BeLaPt [No. 194] by DFT-r2SCAN => theoretical density 9.26 g/cm^3, decomposition energy (negative if stable) 77 meV/atom, cohesive energy 5.28 eV atom⁻¹, electronic DOS g(E_F) 0.60 per eV per atom
CuLaP2 [No. 139] by DFT-r2SCAN => total magnetic moment per atom 0.00 Bohr magnetons per atom
CsF12Ni3 [No. 2] by r2SCAN+U => largest atomic magnetic moment 1.00 Bohr magnetons, magnetization 0.05 T
CrNa3O8P2 [No. 12] by DFT-r2SCAN => formation energy -2.45 eV atom⁻¹
BrGeI2 [No. 12] by DFT-HSE06 => computed E_g^dir 3.03 eV
GeTe4Zr [No. 36] by r2SCAN+rVV10 => incompressibility 28 GPa
F6HfZn [No. 225] by DFT-r2SCAN => formation energy -3.50 eV atom⁻¹
GdSiZn [No. 194] by DFT-r2SCAN => incompressibility 89 GPa